Calculations on Cr_Al in AlN (aluminum nitride) (charge -1, spin 2, about C3v symmetry, nucleus: Al with 4 N at 1.86 to 1.91 Å, 3.08 Å from the atom with the most spin, mean of 3 alike) with HSE06 yield a quadrupole coupling eQVzz/h of ²⁷Al of -3.91 MHz, a field-gradient asymmetry η of 0.85, a net spin on the atom (in its Voronoi cell) of 0.010 electrons, a net s spin on the atom (in its PAW sphere) of 0.002 electrons, a net p spin on the atom (in its PAW sphere) of 0.003 electrons and a net d spin on the atom (in its PAW sphere) of 0.001 electrons.